formula; space group; theory; remark; result
Ca4In3; R-3m; r²SCAN; -; "width of hyperbolic range 0.00 eV; mean interband ε2 from 800 to 2500 nm 36"
Ti5Ru4Ag; P4/mmm; r²SCAN; -; "unscreened plasma energy of free electrons 3.55 eV; least unscreened plasma energy over polarisations 2.57 eV; lowest plasmon 11.30 eV; sunlight absorbed by an opaque piece 44 %; daylight through a 10 nm film 14 %; width of hyperbolic range 0.00 eV"
CuHgPdO4; Imma; r2SCAN shifted to the HSE06 gap; -; "refractive index at 589 nm (along a) 3.03; refractive index at 589 nm (along b) 3.23; refractive index at 589 nm (along c) 3.11"
NiIr3; R-3m; r²SCAN; -; "unscreened plasma energy of free electrons 7.99 eV; least unscreened plasma energy over polarisations 7.31 eV; plasmonic quality −ε1/ε2 at 633 nm 0.77; sunlight absorbed by an opaque piece 21 %; daylight through a 10 nm film 12 %; width of hyperbolic range 0.00 eV"
FeRh2Pt; P4/mmm; r²SCAN; -; "elastic constant (C11) 366 GPa; elastic constant (C12) 171 GPa; elastic constant (C13) 201 GPa; elastic constant (C33) 359 GPa; elastic constant (C44) 174 GPa; elastic constant (C66) 147 GPa"
SrAgBr6; P-1; HSE; -; "sizes of the largest moments within atomic spheres (Ag) 0.31 μB; sizes of the largest moments within atomic spheres (Br) 0.12 μB"
Co6GeSi; P4/mmm; r²SCAN; metallic, and in good metals electrons carry most of the heat; "bulk over shear modulus 2.14; longitudinal sound speed 6.24 km/s; transverse sound speed 3.35 km/s; mean sound speed 3.74 km/s; Debye temperature 497 K; minimum lattice thermal conductivity 1.4 W/(m K)"
yttrium tribromide; R-3; r2SCAN+rVV10 shifted to the HSE06 gap; -; "refractive index at 589 nm (across c) 1.92; refractive index at 589 nm (along c) 1.89"
Cs2CoNbS4; P-1; HSE; -; computed least direct gap 2.46 eV
CaFePoO6; P-31c; r2SCAN+U; -; "effective density of valence states at 300 K 1.2e+20 per cm³; distance to the next valence band of its spin 0.00 eV; distance to the valence top of the other spin 0.64 eV"
NaYMnWO6; P2_1; r2SCAN+U; -; sizes of spin moments (with spin-orbit coupling, Mn) 4.16 μB
ZnPtRh2O6; Cmmm; r²SCAN; -; "nearest neighbours (Pt–O) 1.93 Å; nearest neighbours (Rh–O) 1.98 Å; nearest neighbours (Zn–O) 2.14 Å"
Na2Bi5AuO11; P4/mbm; r²SCAN; -; "mean Bader basin volume (Na) 9.0 Å³; mean Bader basin volume (Bi) 18.4 Å³; mean Bader basin volume (Au) 18.1 Å³; mean Bader basin volume (O) 14.9 Å³"
beta-cupric selenide; -; r2SCAN+rVV10; -; "reflectance (450 nm) 32 %; reflectance (550 nm) 39 %; reflectance (633 nm) 34 %; reflectance (650 nm) 33 %"
NaPbInF6; P42nm; r²SCAN; -; "nearest neighbours (In–F) 2.08 Å; nearest neighbours (Na–F) 2.30 Å; nearest neighbours (Pb–F) 2.40 Å"
Rb2Nd(NO3)5·4H2O; Cc; HSE; 4f levels left out; computed band gap 5.64 eV
Y2Fe3; Cmce; r²SCAN; -; "elastic constant (C11) 115 GPa; elastic constant (C12) 59.2 GPa; elastic constant (C13) 60.9 GPa; elastic constant (C22) 109 GPa; elastic constant (C23) 45.7 GPa; elastic constant (C33) 117 GPa"
Pd3SbAs; C2/m; r²SCAN; -; "interband ε2 (3 eV) 10; interband ε2 (5 eV) 7.5"
RbMnSe2; I-4m2; r2SCAN+SOC; -; "magnetic anisotropy constant -1.04 MJ/m³; magnetic anisotropy energy -0.72 meV per magnetic atom; spin magnetisation 0.42 T"
Tl2Cr2TeS6; C2/m; r²SCAN; -; "site moments (Cr) 2.79 μB; site moments (Te) 0.05 μB"
Rb2WClF6; P1; r2SCAN+U; -; "electron mass (at 5° from b) 16 m_e; electron mass (at 8° from a) 26 m_e"
Hf4AlGeC2; P-6m2; r²SCAN; -; "absorption of a small sphere in water (400 to 700 nm) 16 μm²/μm³; absorption of a small sphere in water (700 to 1350 nm) 5.3 μm²/μm³"
Hf3RhIrCuAl3; P-6; r²SCAN; -; "interband ε2 (3 eV) 16; interband ε2 (5 eV) 11"
C17H17NO3; P2_1/m; r2SCAN+rVV10; -; "field gradient Vzz (N) -1.99 ×10²¹ V/m²; field gradient's asymmetry (N) 0.16; quadrupole coupling size (N) 0.981 MHz; highest NQR line (N) 0.775 MHz"
LaMn2Ir3; P6/mmm; r²SCAN; -; states at the Fermi level 0.57 per eV per atom
NbCo2Pd; P4/mmm; r²SCAN; -; net magnetic moment 0.22 μB/atom
Ba2Ag3Te4; Cmce; r2SCAN+rVV10; -; "states at the Fermi level per eV per atom of its element (Ag 4d) 0.012; states at the Fermi level per eV per atom of its element (Ba 5d) 0.009; states at the Fermi level per eV per atom of its element (Te 5s) 0.005; states at the Fermi level per eV per atom of its element (Te 5p) 0.12"
BiCl2F; Immm; r2SCAN+rVV10 shifted to the HSE06 gap; -; "refractive index at long wavelengths 2.03; electronic permittivity 4.11; refractive index at 589 nm 2.10; birefringence at long wavelengths 0.384; birefringence at 589 nm 0.435; Abbe number 19"
Sn3Bi; Fm-3m; r2SCAN+rVV10; -; "mean Bader basin volume (Sn) 27.1 Å³; mean Bader basin volume (Bi) 29.4 Å³"
Y6MgRu2; Immm; r²SCAN; metallic, and in good metals electrons carry most of the heat; "bulk over shear modulus 2.16; longitudinal sound speed 4.22 km/s; transverse sound speed 2.26 km/s; mean sound speed 2.53 km/s; Debye temperature 252 K; minimum lattice thermal conductivity 0.55 W/(m K)"
Fr2KZrOF5; I4mm; r²SCAN; -; distance to the next valence band 0.00 eV
Cs4Pu3O10; Amm2; r²SCAN; -; hole mass (along a) 1.9 m_e